Calculated properties

compound  space group  system  theory  result
B6Co21Ge2  Fm-3m, cubic  -  DFT-r2SCAN  bulk modulus 232 GPa
UNi4Zn  F-43m  -  DFT-r2SCAN  largest atomic moment 1.53 μB; magnetisation 0.00 T; size of the spin polarisation at Fermi level 0.00 %; lead of parallel spins over the best other order -26 meV per magnetic atom
Mg8Hg8Cd15ZnSe32  P-4  -  HSEsol  theoretical band gap 1.5 eV
CFe2SiY  Cmcm, orthorhombic  (001) face  r2SCAN+rVV10  surface energy 2.7 J/m²